Calculated properties

crystal & symmetry & system & method & remark & result \\
\hline
Hf$_{3}$ZrTiSe$_{9}$Cl & - & 2D slab, two solute atoms far from each other & HSE & - & near-Fermi-level density of states (DOS, window half-width ≈ 0.4 eV) 0.280 states/eV per atom \\
Ti3TaC2 & P63/mmc & - & HSE & - & near-Fermi-level density of states (DOS, window half-width ≈ 0.4 eV) 0.457 states/eV per atom \\
Sc2ZnAl3 & Pmm2 & - & GGA-PBEsol & doubtful & near-Fermi-level density of states (DOS, window half-width ≈ 0.4 eV) 0.529 states/eV per atom \\
cubic MnRh$_{2}$Al & Fm-3m & - & DFT-LDA & - & near-Fermi-level density of states (DOS, window half-width ≈ 0.4 eV) 0.576 states/eV per atom; spin polarization P close to the Fermi level 78.27 %; maximum spin magnetic moment on a single atom 3.202 μB; magnetocrystalline anisotropy K per atom (K > 0 for an easy axis) 0.000 meV per atom; K$_{MCA}$ (> 0 for an easy axis) 0.000 MJ/m³; atomic orbital magnetic moment (most magnetic element) 0.040 μB \\
orthorhombic YRhPtSi$_{2}$ & Cmme & - & GGA-PBEsol & - & near-Fermi-level density of states (DOS, window half-width ≈ 0.4 eV) 0.361 states/eV per atom \\
Hf2Cr3Mn & R-3m & Ta substituting for Hf, 1 in 8 & GGA-PBEsol & - & near-Fermi-level density of states (DOS, window half-width ≈ 0.4 eV) 0.885 states/eV per atom \\
rhombohedral Hf$_{3}$ZrC$_{2}$N$_{2}$ & R3m & neutral carbon vacancy (VC) (next to 6 Hf), supercell of 32 atoms & BLYP & - & near-Fermi-level density of states (DOS, window half-width ≈ 0.4 eV) 0.256 states/eV per atom \\
hexagonal YNiZn$_{4}$ & P-6m2 & gallium-for-zinc substitution (GaZn) (8-fold site), 12.5% Ga doping & GGA-PBEsol & - & near-Fermi-level density of states (DOS, window half-width ≈ 0.4 eV) 0.485 states/eV per atom \\
tetragonal RhPtNiAl$_{3}$ & P4mm & neutral nitrogen interstitial (N$_{\mathrm{i}}$), supercell of 24 atoms & HSE & - & near-Fermi-level density of states (DOS, window half-width ≈ 0.4 eV) 0.247 states/eV per atom \\
Y2Pd6B & P4/mmm & neutral Y vacancy, 36-atom cell & GGA-PBEsol & - & near-Fermi-level density of states (DOS, window half-width ≈ 0.4 eV) 0.283 states/eV per atom \\
Cu4Sn3Bi & Pmm2 & Sb substituting for Bi, 1 in 4 & r²SCAN & - & near-Fermi-level density of states (DOS, window half-width ≈ 0.4 eV) 0.345 states/eV per atom \\
monoclinic HfZr$_{4}$MoN$_{6}$ & Pm & neutral nitrogen vacancy (VN) (next to 1 Hf and 5 Zr), supercell of 24 atoms & r2SCAN+SOC & - & near-Fermi-level density of states (DOS, window half-width ≈ 0.4 eV) 0.384 states/eV per atom \\
Zr2AgAl & P4/mmm & - & GGA-PBEsol & - & near-Fermi-level density of states (DOS, window half-width ≈ 0.4 eV) 0.754 states/eV per atom \\
HfTi3C2As2 & P3m1 & Ta substituting for Ti (site 1 of 3), 1 in 12 & SOGGA11 & - & near-Fermi-level density of states (DOS, window half-width ≈ 0.4 eV) 0.547 states/eV per atom \\
tetragonal Ca$_{2}$AuCu$_{4}$As$_{3}$ & P-4m2 & - & GGA-PBEsol & - & near-Fermi-level density of states (DOS, window half-width ≈ 0.4 eV) 0.305 states/eV per atom \\
beta′-Mg$_{9}$Si$_{5}$ & - & copper-for-magnesium substitution (CuMg) (11-fold site), on 1 of 18 sublattice sites & r²SCAN & - & near-Fermi-level density of states (DOS, window half-width ≈ 0.4 eV) 0.186 states/eV per atom \\
monoclinic Pt$_{3}$Cu$_{17}$AuZn$_{3}$ & C2 & - & r2SCAN+SOC & - & near-Fermi-level density of states (DOS, window half-width ≈ 0.4 eV) 0.334 states/eV per atom \\
tetragonal HfTiAuCu & P4mm & cobalt-for-copper substitution (CoCu), 25% Co doping & r²SCAN & - & near-Fermi-level density of states (DOS, window half-width ≈ 0.4 eV) 0.682 states/eV per atom \\
Pd12NiSn3 & P4/mmm & neutral Pd vacancy (site 1 of 5), 32-atom cell & GGA-PBEsol & - & near-Fermi-level density of states (DOS, window half-width ≈ 0.4 eV) 0.802 states/eV per atom; spin polarization P close to the Fermi level -9.82 %; cell spin magnetic moment 1.079 μB; maximum spin magnetic moment on a single atom 0.357 μB \\
HfZr3O & R-3m & Cl substituting for O, 1 in 7 & HSE & - & near-Fermi-level density of states (DOS, window half-width ≈ 0.4 eV) 0.540 states/eV per atom \\
orthorhombic La$_{5}$Pd$_{2}$Ga & Fmmm & - & GGA-PBEsol & - & near-Fermi-level density of states (DOS, window half-width ≈ 0.4 eV) 1.151 states/eV per atom \\
monoclinic SrNiGe$_{2}$ & P2/m & - & vdW-DF3-opt2 & - & near-Fermi-level density of states (DOS, window half-width ≈ 0.4 eV) 0.516 states/eV per atom \\
orthorhombic Hf$_{2}$TaNbO$_{8}$ & Cmm2 & - & HSE12 & - & near-Fermi-level density of states (DOS, window half-width ≈ 0.4 eV) 0.286 states/eV per atom \\
Co2HfSi2 & I4/mmm & - & vdW-DF-C09 & - & near-Fermi-level density of states (DOS, window half-width ≈ 0.4 eV) 0.556 states/eV per atom \\
Nb5MoSn2 & P-4m2 & V substituting for Nb (site 1 of 2), 5% V & r²SCAN & - & near-Fermi-level density of states (DOS, window half-width ≈ 0.4 eV) 0.947 states/eV per atom \\
rhombohedral TiTaC & R3m & neutral titanium vacancy (VTi) (site 1 of 2), supercell of 24 atoms & rMS-RPBEl & - & near-Fermi-level density of states (DOS, window half-width ≈ 0.4 eV) 0.522 states/eV per atom \\
orthorhombic MnFePtNi & Imm2 & neutral platinum vacancy (VPt), supercell of 32 atoms & GGA-PBEsol & - & near-Fermi-level density of states (DOS, window half-width ≈ 0.4 eV) 1.284 states/eV per atom; spin polarization P close to the Fermi level -1.82 %; cell spin magnetic moment 2.036 μB; maximum spin magnetic moment on a single atom 3.035 μB \\
orthorhombic V$_{12}$Ga$_{3}$Sn & Pmmm & neutral gallium vacancy (Vac$_{\mathrm{Ga}}$) (site 1 of 2), supercell of 32 atoms & r2SCAN+SOC & - & near-Fermi-level density of states (DOS, window half-width ≈ 0.4 eV) 1.238 states/eV per atom \\
Ti4MoC5 & R-3m & - & OFR2 & - & near-Fermi-level density of states (DOS, window half-width ≈ 0.4 eV) 0.266 states/eV per atom \\
trigonal Zr$_{2}$N & P-3m1 & neutral carbon interstitial (C$_{\mathrm{i}}$), supercell of 27 atoms & r²SCAN & - & near-Fermi-level density of states (DOS, window half-width ≈ 0.4 eV) 0.595 states/eV per atom \\
tetragonal TaW$_{2}$ & I4/mmm & molybdenum-for-tungsten substitution (MoW), on 1 of 18 sublattice sites & MS1 & - & near-Fermi-level density of states (DOS, window half-width ≈ 0.4 eV) 0.412 states/eV per atom \\
Ni3Bi2Se2 & C2/m & - & DFT-LDA & - & near-Fermi-level density of states (DOS, window half-width ≈ 0.4 eV) 0.388 states/eV per atom \\